DFT results

AlV3O6F2 (Pmma) was studied in r2SCAN+U, where its calculated density equals 4.33 g/cm3 and its formation energy with respect to competing phases equals 32 meV/atom.

Within DFT-r2SCAN, the (201) surface of AgCd3 (Pmmn) is found to have a surface formation energy of 0.58 J/m^2.

Within r2SCAN+U, La7ScMo6O30 (R-3) (temperature: 300) is found to have a largest eigenvalue of κ_lat (r2SCAN+U, phonon BTE, T = 300 K) of 2.24 W/mK, a r2SCAN+U BTE mean phonon thermal conductivity at 300 K neglecting phonon-isotope scattering of 1.87 W/mK, a four-phonon scattering fraction for heat-carrying modes at 300 K from the Boltzmann transport equation with r2SCAN+U of 7.1 %, a Λ50 (r2SCAN+U phonon BTE, 300 K) of 21.1 nm, a κph,a (300 K, r2SCAN+U BTE) of 1.68 W/mK and a lattice thermal conductivity along the b axis at 300 K (BTE, r2SCAN+U) of 1.68 W/mK.

TiWMoO8 (P21) (gap: HSE06, wavelength: 589, thickness: 500) was studied in an independent-particle absorption spectrum (r2SCAN+rVV10, shifted to HSE06's gap), where its computed absorption onset relative to the band gap equals 0.35 eV, its index of refraction n for 589 nm light equals 2.55 and its birefringence Δn at 589 nm equals 0.214.

Co2Be2Si (I4/mmm) was studied in DFT-PBEsol (remark: the magnetic order is undecided), where its maximum atomic magnetic moment μ_max equals 0.18 μ_B, its spontaneous magnetization equals 0.09 T, its abs((N_↑ − N_↓)/(N_↑ + N_↓)) at EF equals 56 % and its E(lowest non-FM order) − E(FM) equals 3 meV per magnetic atom.

Within r2SCAN+rVV10, the (520) surface of Zn4Sb2Te3 (P2221) is found to have a surface formation energy of 0.49 J/m^2.

Within Boltzmann equation in PET-MAD, on a structure that the potential relaxed and DFT didn't, LaCuO2 (P63/mmc) (temperature: 300) is found to have an average lattice thermal conductivity at 300 K from the Boltzmann transport equation with a machine-learned potential of 13.60 W/mK, a largest eigenvalue of the κl tensor at 300 K (MLIP + BTE) of 16.30 W/mK, a lattice contribution to the thermal conductivity at 300 K, minimized over direction (Boltzmann equation, ML interatomic potential) of 12.25 W/mK, a max-to-min anisotropy ratio of the phonon thermal conductivity at 300 K from BTE calculations with a machine-learned force field of 1.33, an isotropic average of κl at 300 K in the absence of isotopic disorder (MLFF-based Boltzmann transport calculation) of 13.67 W/mK and a mode-averaged relative phonon linewidth ⟨Γ/ω⟩ (MLFF + BTE, 300 K) of 2.44 %.

Cu7Hg6 (I-43m) was studied in DFT-r2SCAN, where its bulk modulus K equals 81 GPa.

Within DFT-r2SCAN, Li16Cu5Ge5Te3 (R3m) is found to have a heat of formation of -0.55 eV atom⁻¹.

CaMgMn2O4 (Pmn21) was studied in DFT-r2SCAN, where its modulus of rigidity (G) equals 27 GPa and its modulus of elasticity in tension equals 74 GPa.

Cu2O(SeO3) (P21/c) was studied in r2SCAN+U (remark: with a line 83% as strong at 684 cm⁻¹), where its position of the strongest IR band equals 725 cm⁻¹.

Within Boltzmann equation in the hybrid HSE06, YNb3O6 (P-62m) (temperature: 300) is found to have an average lattice thermal conductivity at 300 K from the Boltzmann transport equation (HSE06) of 34.22 W/mK, a LTC in the most thermally resistive direction at 300 K from the phonon Boltzmann equation at the HSE06 level of 16.66 W/mK, a max-to-min anisotropy ratio of the phonon thermal conductivity at 300 K from HSE06 BTE calculations of 2.58, an average fractional linewidth Γ/ω at T = 300 K from the HSE06 phonon BTE of 0.39 % and a ratio of coherences' conductivity κC to total lattice thermal conductivity at 300 K (Boltzmann equation, HSE06) of 0.65 %.

Within r2SCAN+U, Nd3Ni2TaO9 (P21/c) (remark: 4f levels left out) is found to have a computed minimum direct energy gap of 2.84 eV.

B2P2H10 (P1) was studied in r2SCAN+rVV10, where its calculated density equals 1.11 g/cm3, its formation energy with respect to competing phases equals 38 meV/atom and its E_coh equals 3.19 eV atom⁻¹.

Within DFT-r2SCAN, the (103) facet of WBe2 (I4/mmm) is found to have a work function φ of 5.09 eV.

Within DFT-r2SCAN, Co4Be17Al3 (P-43m) is found to have a modulus of rigidity (G) of 157 GPa and a modulus of elasticity in tension of 355 GPa.

Within DFT-PBEsol, C54 TiGe2 is found to have a bulk modulus K of 126 GPa.

Y2SeS2 (P-3m1) (carriers: holes) was studied in PBEsol, with HSE06's band energies, where its acoustic-phonon share of the inverse hole mobility 1/μh (nearest 5%) equals 0.00 % and its density of states effective mass m*d of holes from HSE06 bands equals 0.41 mₑ.

Within DFT-r2SCAN, La2Zn3Ga6 (P-62m) is found to have a net spin moment of 0.00 Bohr magnetons per atom.

Li2CuTaSe4 (P-42m) was studied in DFT-HSE06, where its ε∞ equals 3.82, its lowest optical phonon frequency at Γ equals 56 cm⁻¹ and its wavenumber of the highest vibrational mode at the Brillouin zone center with TO–LO splitting equals 413 cm⁻¹.

LiAlSe2 (I-42d) was studied in r2SCAN+rVV10, where its atomic volume equals 22.9 Å³ per atom.

Gd2BiO2 (I4/mmm) was studied in r2SCAN, with independent particles, where its film k at 365 nm equals 1.06 and its Re(ñ) of the film at 365 nm equals 2.77.

Within DFT-r2SCAN, MgSnTeO6 (P312) is found to have an atomic volume of 11.0 Å³ per atom.

Hf2CoRhSb2 (I-42d) was studied in DFT-r2SCAN, where its heat of formation equals -0.86 eV atom⁻¹.